Calculated properties

AgNb (space group P6_3/mmc, hexagonal) by PBEsol → average DOS within approximately ±0.2 eV of the Fermi level 1.082 states/eV per atom, Fermi-surface average of v_F 2.464 10⁵ m/s
1T-SSeTi (space group P3m1, trigonal) by LDA → average DOS within approximately ±0.2 eV of the Fermi level 0.245 states/eV per atom, Fermi-surface average of v_F 3.546 10⁵ m/s